DFT results

Calculations on a Co dopant on a W site in tungsten disilicide [I4/mmm] with PBEsol on r²SCAN geometries (remark: not checked against measurements; may not be converged with the cell's size; the lone guest isn't fully relaxed) yield a solution energy (against bulk Co and bulk W) of 1.53 eV.